According to r2SCAN meta-GGA, a Sr₂Al(100) slab [C2/m] (outermost layer Sr, subsurface Sr and Al) has an E_surf of 0.31 J/m². At the r²SCAN with HSE06 band edges level, an Al atom occupying a Sn lattice site (Al(Sn)) in Ca₂SnO₄ [Imma] (at the allowed chemical potentials that minimize its formation energy) (remark: further charges may be stable) shows a defect formation energy with EF halfway between the VBM and CBM of 1.56 eV. According to r2SCAN meta-GGA, the (100) surface of Rb2Pt(CN)4 [Imma] (ending in half a plane of Rb over N, from the bulk band edges) has a valence band maximum below the vacuum level of 4.95 eV. According to HSE06 hybrid DFT, a Bi₂OS₂(001) slab [P4/nmm] (outermost layer S, subsurface Bi, from the bulk band edges) has a valence band maximum below the vacuum level of 5.42 eV. According to r2SCAN meta-GGA, a DyFe₄Al₈(101) slab [I4/mmm] (outermost layer Al, subsurface Fe₂Al₂) has a work function of 4.28 eV. At the r2SCAN meta-GGA level, a RbLiF₂(010) slab [C2/c] (outermost layer 2 Rb, subsurface F, from the bulk band edges) shows a valence band maximum below the vacuum level of 6.44 eV. At the r2SCAN meta-GGA level, a triclinic SmBO₃(010) slab (outermost layer O, subsurface O and SmB) shows a shift of the outer O atoms toward the vacuum, relative to the slab midplane of -0.05 Å. At the r²SCAN+rVV10 level, a Bi₂Te₃(001) slab [C2/m] (outermost layer 2 Te, subsurface Bi) shows an isotropic part of the surface stress tensor (positive for tension) of 0.2 N/m. At the r²SCAN with HSE06 band edges level, an Al vacancy defect (Vac(Al)) in AgAl₃As₂Se₂ [P4̄m2] (2f site at (0.5, 0.5, 0.26)) shows a photoluminescence linewidth at 300 K for recombination of a conduction-band electron with the defect in charge state -1 of 0.19 eV. According to HSE06 hybrid DFT, a SrTe₃O₈(211) slab [P4₂/m] (outermost layer half a layer of O, subsurface Te (out of TeO), O (out of TeO), half a layer of O and SrO, from the bulk band edges) has an electron affinity (EA) of 2.81 eV. According to r²SCAN+rVV10, TaSe₃ [P2₁/m] has an exfoliation energy of 24.1 meV Å⁻², an energy cost per atom of exfoliating a layer of 65 meV atom⁻¹, a density of states D(EF) of the free-standing layer of 0.10 per eV per atom, a VB–CB overlap (monolayer) of 0.17 eV and a single-layer work function Φ of 5.25 eV. At the r²SCAN with HSE06 band edges level, Sb on Sn's site in Ba2Sn [Pnma] (in the growth that favours it most) (remark: further charges may be stable) shows a defect formation energy with EF halfway between the VBM and CBM of -0.08 eV. At the r²SCAN+rVV10 with HSE06 band edges level, N on Te's site in Na14Mg2Te9 [P-3] (site 6g at 0.05 0.69 0.66) shows a free-to-bound emission linewidth at 300 K (hole capture in charge state -1) of 0.45 eV. According to r2SCAN meta-GGA, a dilute P solute in Co3NiSi8 [Pm-3m] (remark: it replaces Si; with a chemical potential of -0.3 eV for the replaced atom) has a solution enthalpy referenced to the pure solute element of -0.14 eV. According to r2SCAN meta-GGA, the (11-20) surface of SrTiSi3O9 [P-6c2] (ending in O over half a plane of Si2O6, Si and 2 O) has a filled surface-state level above Ev of 2.28 eV, an empty surface state depth below EC of 0.10 eV and an isotropic part of the surface stress tensor (positive for tension) of 1.2 N/m. According to r2SCAN meta-GGA, a double perovskite BaLaMn₂O₆(101) slab (outermost layer half a layer of BaO, subsurface MnO₂) has an isotropic part of the surface stress tensor (positive for tension) of 2.2 N/m.